DFT results

With r²SCAN+rVV10, we obtain for La6SbP2Te3 [C2/m, no. 12] a spectral extent of optical hyperbolicity of 0.00 eV and a mean imaginary dielectric constant ε₂ due to interband transitions at wavelengths of 800 to 2500 nm of 8.3.
With r²SCAN, we obtain for the Y-Sc-Ga compound YSc2Ga2 [P4/mbm, no. 127] a spectral extent of optical hyperbolicity of 0.00 eV and a mean imaginary dielectric constant ε₂ due to interband transitions at wavelengths of 800 to 2500 nm of 42.
With r²SCAN, we obtain for IrSi3P3 [P1, no. 1] a single-crystal elastic constant C11 of 244 GPa, a single-crystal elastic constant C12 of 96.6 GPa, a single-crystal elastic constant C13 of 94.0 GPa, a single-crystal elastic constant C22 of 248 GPa, a single-crystal elastic constant C23 of 87.6 GPa and a single-crystal elastic constant C33 of 262 GPa.
Calculations on Na5AgCl6 [C2/m] with r²SCAN shifted to the HSE06 gap yield a refractive index in the long-wavelength limit of 1.65, a high-frequency dielectric constant of 2.71, a RI at 589 nm of 1.67, a Δn (long-wavelength limit) of 0.000, a 589 nm birefringence of 0.000 and an Abbe's number of 46.
With r²SCAN+rVV10, we obtain for C8H18N3S3V [P21, no. 4] an average Bader volume of N of 10.7 Å³, an average Bader volume of H of 6.3 Å³, an average Bader volume of V of 9.0 Å³, an average Bader volume of C of 8.4 Å³ and an average Bader volume of S of 29.5 Å³.
Calculations on TlAgMnCl4 (thallium silver manganese chloride) [P21/m, no. 11] with r²SCAN+U+rVV10 shifted to the HSE06 gap yield an energy at which direct absorption first reaches 1 per micrometre of 4.69 eV, a calculated E_onset − Eg of 0.42 eV, an energy at which direct absorption first reaches 10 per micrometre of 5.14 eV, a direct optical absorption coefficient α at λ = 589 nm of 0.00 per μm and an ideal solar cell efficiency for a 0.5 μm thick absorber with direct absorption only of 0.0 %.
Calculations on TlBSe4 [C2/c] with r²SCAN+rVV10 yield a formation energy from the elements of -0.23 eV/atom.
With r²SCAN+rVV10, we obtain for C15H11FN2O3S [P-1, no. 2] a cell volume per atom of 10.0 Å^3/atom.
With r²SCAN+rVV10, we obtain for C7H10B2O5 [P-1, no. 2] a CBM effective mass of 4.60 m_e.
Calculations on ZrTa2 [Fd-3m] with r²SCAN yield a site-resolved magnetic moment (Zr) of 0.31 μB and a site-resolved magnetic moment (Ta) of 0.09 μB.
Calculations on C24H32N6NiO12 [P-1] with r²SCAN+rVV10 yield a per-atom electron population of the occupied N(2p) states of 3.5, a VBM-referenced center of mass of the occupied N 2p partial DOS of -5.97 eV, a per-atom electron population of the occupied H(1s) states of 0.6, a VBM-referenced center of mass of the occupied H 1s partial DOS of -6.44 eV, a per-atom electron population of the occupied Ni(3d) states of 8.3 and a VBM-referenced center of mass of the occupied Ni 3d partial DOS of -1.44 eV.
Calculations on the Co-Pt compound CoPt2 [Cmcm, no. 63] with r²SCAN yield a net spin moment of 0.93 Bohr magnetons per atom.